Computed values

[DFT-r2SCAN] Ca2SiS4 (Fddd), (010) surface, 11.9 Å film: electron affinity = 3.12 eV
[DFT-r2SCAN] gamma-H4NBr (P4/nmm), sheet, 1 layer: electron affinity = 1.89 eV